Calculated properties

Task: estimate the r2SCAN result for LuRhSn (P-62m, hexagonal).
Answer: C_abs/V of a small sphere in water (400–700 nm) 12 μm²/μm³ and C_abs/V of a small sphere in water (700–1350 nm) 6.4 μm²/μm³

Task: estimate the r2SCAN result for Zr2O (P-31m, trigonal).
Answer: C_abs/V of a small sphere in water (400–700 nm) 13 μm²/μm³ and C_abs/V of a small sphere in water (700–1350 nm) 4.8 μm²/μm³

Task: estimate the r2SCAN result for YTi2Rh4Al (R-3m, rhombohedral).
Answer: C_abs/V of a small sphere in water (400–700 nm) 13 μm²/μm³ and C_abs/V of a small sphere in water (700–1350 nm) 4.9 μm²/μm³

Q: What does r2SCAN give for Ti2MnGa2 (P4/mbm)?
A: The C_abs/V of a small sphere in water (400–700 nm) is 15 μm²/μm³ and the C_abs/V of a small sphere in water (700–1350 nm) is 5.6 μm²/μm³.